With the study of doping limits (r²SCAN, against HSE06's band edges), we obtain for orthorhombic Cd2ZnO3 [Imm2] a n-type doping limit below the conduction-band bottom of -2.46 eV, a p-type doping limit above the valence-band top of 0.43 eV and a lower doping limit of -2.46 eV.